{"formula": "the gas-phase reaction WCl4(OH)2 → WCl4(OH) + OH", "xc": "a collision-limit estimate on ωB97M(2)//PBE0-D3(BJ)", "remark": "not checked against measurements", "log₁₀ of the upper-bound high-pressure-limit rate coefficient in s⁻¹ at 200 °C": -13.5, "log₁₀ of the upper-bound high-pressure-limit rate coefficient in s⁻¹ at 300 °C": -7.9, "log₁₀ of the upper-bound high-pressure-limit rate coefficient in s⁻¹ at 400 °C": -4.0}
{"formula": "the gas-phase reaction W(NtBu)2Cl2 → W(NtBu)2Cl + Cl", "xc": "a collision-limit estimate on ωB97M(2)//PBE0-D3(BJ)", "remark": "not checked against measurements", "log₁₀ of the upper-bound high-pressure-limit rate coefficient in s⁻¹ at 200 °C": -31.2, "log₁₀ of the upper-bound high-pressure-limit rate coefficient in s⁻¹ at 300 °C": -22.7, "log₁₀ of the upper-bound high-pressure-limit rate coefficient in s⁻¹ at 400 °C": -16.6}
{"formula": "the gas-phase reaction [AlH2(OtBu)]2 → 2 AlH2(OtBu)", "xc": "a collision-limit estimate on PBE0-D3(BJ)", "remark": "not checked against measurements", "log₁₀ of the upper-bound high-pressure-limit rate coefficient in s⁻¹ at 200 °C": -7.9, "log₁₀ of the upper-bound high-pressure-limit rate coefficient in s⁻¹ at 300 °C": -2.8, "log₁₀ of the upper-bound high-pressure-limit rate coefficient in s⁻¹ at 400 °C": 0.7}
{"formula": "gas-phase reaction HfCl3I → HfCl2I + Cl", "xc": "a collision-limit estimate on r²SCAN-D4//PBE0-D3(BJ)", "remark": "not checked against measurements", "log₁₀ of the upper-bound high-pressure-limit rate coefficient in s⁻¹ at 200 °C": -38.5, "log₁₀ of the upper-bound high-pressure-limit rate coefficient in s⁻¹ at 300 °C": -28.8, "log₁₀ of the upper-bound high-pressure-limit rate coefficient in s⁻¹ at 400 °C": -21.9}
{"formula": "gas-phase reaction GeMe3(SiH3) → GeMe3 + SiH3", "xc": "a collision-limit estimate on ωB97M(2)//PBE0-D3(BJ)", "remark": "not checked against measurements", "log₁₀ of the upper-bound high-pressure-limit rate coefficient in s⁻¹ at 200 °C": -15.9, "log₁₀ of the upper-bound high-pressure-limit rate coefficient in s⁻¹ at 300 °C": -9.9, "log₁₀ of the upper-bound high-pressure-limit rate coefficient in s⁻¹ at 400 °C": -5.8}
{"formula": "gas-phase reaction SiH3(OEt) → SiH2(OEt) + H", "xc": "a collision-limit estimate on PBE0-D3(BJ)", "remark": "not checked against measurements", "log₁₀ of the upper-bound high-pressure-limit rate coefficient in s⁻¹ at 200 °C": -23.3, "log₁₀ of the upper-bound high-pressure-limit rate coefficient in s⁻¹ at 300 °C": -16.2, "log₁₀ of the upper-bound high-pressure-limit rate coefficient in s⁻¹ at 400 °C": -11.3}
{"formula": "gas-phase reaction HfCl3(acac) → HfCl2(acac) + Cl", "case": "acac: acetylacetonato", "xc": "a collision-limit estimate on CCSD(T)//PBE0-D3(BJ)", "remark": "not checked against measurements", "log₁₀ of the upper-bound high-pressure-limit rate coefficient in s⁻¹ at 200 °C": -29.1, "log₁₀ of the upper-bound high-pressure-limit rate coefficient in s⁻¹ at 300 °C": -21.2, "log₁₀ of the upper-bound high-pressure-limit rate coefficient in s⁻¹ at 400 °C": -15.6}
{"formula": "gas-phase reaction [Sc(NCO)3]2 → 2 Sc(NCO)3", "xc": "a collision-limit estimate on PBE0-D3(BJ)", "remark": "not checked against measurements", "log₁₀ of the upper-bound high-pressure-limit rate coefficient in s⁻¹ at 200 °C": -4.5, "log₁₀ of the upper-bound high-pressure-limit rate coefficient in s⁻¹ at 300 °C": -0.3, "log₁₀ of the upper-bound high-pressure-limit rate coefficient in s⁻¹ at 400 °C": 2.6}
{"formula": "gas-phase reaction Al(SMe)3 → Al(SMe)2 + SMe", "xc": "a collision-limit estimate on CCSD(T)//PBE0-D3(BJ)", "remark": "not checked against measurements", "log₁₀ of the upper-bound high-pressure-limit rate coefficient in s⁻¹ at 200 °C": -21.0, "log₁₀ of the upper-bound high-pressure-limit rate coefficient in s⁻¹ at 300 °C": -13.9, "log₁₀ of the upper-bound high-pressure-limit rate coefficient in s⁻¹ at 400 °C": -8.9}
{"formula": "gas-phase reaction PH3 → PH2 + H", "xc": "a collision-limit estimate on PBE0-D3(BJ)", "remark": "not checked against measurements", "log₁₀ of the upper-bound high-pressure-limit rate coefficient in s⁻¹ at 200 °C": -19.9, "log₁₀ of the upper-bound high-pressure-limit rate coefficient in s⁻¹ at 300 °C": -13.5, "log₁₀ of the upper-bound high-pressure-limit rate coefficient in s⁻¹ at 400 °C": -9.0}
{"formula": "gas-phase reaction Ni(C5Me5)2 → Ni(C5Me5) + C5Me5", "xc": "a collision-limit estimate on r²SCAN-D4//PBE0-D3(BJ)", "remark": "not checked against measurements; a ground state's spin is unsure", "log₁₀ of the upper-bound high-pressure-limit rate coefficient in s⁻¹ at 200 °C": -18.8, "log₁₀ of the upper-bound high-pressure-limit rate coefficient in s⁻¹ at 300 °C": -11.7, "log₁₀ of the upper-bound high-pressure-limit rate coefficient in s⁻¹ at 400 °C": -6.7}
{"formula": "gas-phase reaction GaMe2(hmds) → GaMe2 + hmds", "case": "hmds: bis(trimethylsilyl)amido", "xc": "a collision-limit estimate on CCSD(T)//PBE0-D3(BJ)", "remark": "not checked against measurements", "log₁₀ of the upper-bound high-pressure-limit rate coefficient in s⁻¹ at 200 °C": -25.1, "log₁₀ of the upper-bound high-pressure-limit rate coefficient in s⁻¹ at 300 °C": -17.2, "log₁₀ of the upper-bound high-pressure-limit rate coefficient in s⁻¹ at 400 °C": -11.6}
{"formula": "gas-phase reaction [Pb(NH2)2]2 → 2 Pb(NH2)2", "xc": "a collision-limit estimate on ωB97M(2)//PBE0-D3(BJ)", "remark": "not checked against measurements", "log₁₀ of the upper-bound high-pressure-limit rate coefficient in s⁻¹ at 200 °C": 3.1, "log₁₀ of the upper-bound high-pressure-limit rate coefficient in s⁻¹ at 300 °C": 6.0, "log₁₀ of the upper-bound high-pressure-limit rate coefficient in s⁻¹ at 400 °C": 8.1}
{"formula": "gas-phase reaction Nb(NtBu)(NEt2)3 → Nb(NtBu)(NEt2)2 + NEt2", "xc": "a collision-limit estimate on ωB97M(2)//PBE0-D3(BJ)", "remark": "not checked against measurements", "log₁₀ of the upper-bound high-pressure-limit rate coefficient in s⁻¹ at 200 °C": -18.1, "log₁₀ of the upper-bound high-pressure-limit rate coefficient in s⁻¹ at 300 °C": -11.3, "log₁₀ of the upper-bound high-pressure-limit rate coefficient in s⁻¹ at 400 °C": -6.5}
{"formula": "the gas-phase reaction Sn(OH)4 → Sn(OH)3 + OH", "xc": "a collision-limit estimate on CCSD(T)//PBE0-D3(BJ)", "remark": "not checked against measurements", "log₁₀ of the upper-bound high-pressure-limit rate coefficient in s⁻¹ at 200 °C": -23.2, "log₁₀ of the upper-bound high-pressure-limit rate coefficient in s⁻¹ at 300 °C": -16.0, "log₁₀ of the upper-bound high-pressure-limit rate coefficient in s⁻¹ at 400 °C": -11.0}
{"formula": "gas-phase reaction W(NtBu)2H2 → W(NtBu)2H + H", "xc": "a collision-limit estimate on PBE0-D3(BJ)", "remark": "not checked against measurements", "log₁₀ of the upper-bound high-pressure-limit rate coefficient in s⁻¹ at 200 °C": -19.3, "log₁₀ of the upper-bound high-pressure-limit rate coefficient in s⁻¹ at 300 °C": -13.0, "log₁₀ of the upper-bound high-pressure-limit rate coefficient in s⁻¹ at 400 °C": -8.5}